DFT results

Sb3AsS6 in Pmc21 was studied in r²SCAN, where its calculated E_P at the smallest direct gap equals 0.15 eV. Within r²SCAN+U, Cr2Ta2O11 in R-3m is found to have an average volume per atom of 14.7 Å3/atom. chalcopyrite CuGaTe2 in I-42d was studied in DD-RSH-CAM with spin-orbit coupling, where its calculated smallest vertical gap relative to the band gap E_g, both from DD-RSH-CAM equals 0.00 eV. Experimentally, Ba2OTe (P4/nmm) has an optical gap of 3.0 eV (approximate value). Within HSE06, Ba2OTe in P4/nmm is found to have a calculated band gap of 2.65 eV. BaSn3S4 in P2_1/c (temperature: 900, bands: hse06, carriers: holes, doping: 19) was studied in perturbation theory (r²SCAN), where its optical dielectric constant (AMSET input) equals 9.1. A (111)-oriented surface of Zr6Ru7Al16 in Fm-3m was studied in r²SCAN, where its γ_surf equals 1.95 J m-2. Within HSE06, Ba3MoN4 in Pbca is found to have a calculated smallest direct band-gap energy E_g,dir of 2.81 eV, a calculated density of 5.44 g/cm³ and a ΔE vs. competing phases of -62 meV per atom. Ti2NCl2 in P-3m1 was studied in rev-vdW-DF2, where its magnetic moment equals 0.00 Bohr magnetons per atom. In the lab, Ga2GeO5 (Pnnm) shows a density of 4.98 g/cm³. Within HSE06, Ga2GeO5 in Pnnm is found to have a calculated smallest direct band-gap energy E_g,dir of 4.50 eV, a calculated density of 4.92 g/cm³ and a ΔE vs. competing phases of -4 meV per atom. SrCdZn2S4 in I-42m was studied in r²SCAN, where its magnetic moment equals 0.00 Bohr magnetons per atom. PbGeS2 in R3m was studied in r²SCAN+rVV10 with the gap of HSE06, with independent particles, where its thin-film extinction coefficient (k) at λ = 193 nm equals 1.97 and its n_film(193 nm) equals 0.96. Within r²SCAN+rVV10, Au3InBi2 in Cmcm is found to have a magnetic moment of 0.00 Bohr magnetons per atom. Within HSE06, MgZnSi2As4 in I-4 is found to have a calculated smallest direct band-gap energy E_g,dir of 1.81 eV. Cs2HgSe2 in I4/mmm was studied in HSE06, where its largest principal value of the lattice thermal conductivity tensor at 300 K (HSE06, phonon BTE) equals 0.67 W/(m K). Within Boltzmann equation in r²SCAN, ScAlCO in P6_3mc is found to have an off-diagonal fraction κ_OD/κ_L at 300 K (BTE, r2SCAN) of 0.59 %, an anisotropy factor κ_lat(max)/κ_lat(min) at T = 300 K from the BTE with the r2SCAN meta-GGA of 1.17, a smallest eigenvalue of the κ_L tensor at 300 K (r2SCAN-BTE) of 23.81 W/(m K), a ⟨Γ/ω⟩ (phonon BTE, r2SCAN, 300 K) of 0.93 % and a BTE-calculated mean phonon thermal conductivity κ_ph at 300 K using the r²SCAN functional of 26.45 W/(m K). Within r²SCAN+rVV10, Gd3ScO6 in Cmc2_1 is found to have a frequency of the lowest Γ-point optical mode of 75 cm^-1.